First-principles data

formula, symmetry, case, theory, remark, result
(1 1 0) W3Ta4Ti4 surface, C2/m, 8.9 Å thick film, r2SCAN, -, surface formation energy 2.70 J/m2
Pb3Zr5Sb, P63/mcm, "substitutional Mg on the Pb site (Mg_Pb), 1 out of 12", r2SCAN, -, substitution energy 1.41 eV
Ra4TeSH4, Cmmm, -, HSE06, -, Debye temperature from elastic constants 157.9 K
Sn5Ge7, P3m1, -, HSE06, -, computed energy separation between the highest filled and lowest empty states 0.139 eV
Y5SbBi4, Immm, "neutral vacancy on the Bi sublattice (V_Bi) (site 1 of 2), pure-element reservoirs, 30-atom supercell", HSE06, doubtful: it includes the strain energy of another functional's geometry, E_f 3.16 eV
Ca12EuSr, R-3, -, PBEsol, -, net spin moment 0.56 μ_B/atom
(1 0 0) NbCs2SeCl5 surface, I4mm, 14.6 Å thick film, GAM, -, E_vac − E_VBM 6.27 eV
PtTi2S4Se2, Cm, -, r2SCAN+D3(BJ), -, ΔEf -1.11 eV atom⁻¹
Cd2AgCu3I8, C2, -, r2SCAN, -, effective mass of electrons 0.26 m0
BaLaF5, C2/c, "neutral F vacancy (3-fold site), 28-atom cell", optB88-vdW, -, computed widest DOS gap near the Fermi level EF 5.511 eV; computed energy separation between the highest filled and lowest empty states 0.745 eV
MgRu2Sn2, P4/mbm, "neutral Mg-on-Ru antisite, 30-atom cell", HSE06, -, average DOS within approximately ±0.4 eV of the Fermi level 0.276 states/eV per atom
BiSrAs, Cmcm, -, HSE06, doubtful, average DOS within approximately ±0.2 eV of the Fermi level 0.295 states/eV per atom